With r²SCAN, we obtain for ordered Mg0.5Cd0.5S (No. 156) (fixed MgZnS2 cell) an average electron effective mass of 0.24 mₑ.
With r2SCAN+rVV10, we obtain for TaCo4Al5 (No. 123) an average DOS within approximately ±0.2 eV of the Fermi level of 0.394 states/eV per atom.
With PET-OMat-S (machine-learned potential), we obtain for NpSi3 (No. 123) a V/N of 16 Å³ per atom.
Calculations on KAlSeS (No. 2) (ordering with P-1 symmetry, 43% of pairs unlike) with PBEsol yield a formation enthalpy of -1.2 eV atom⁻¹.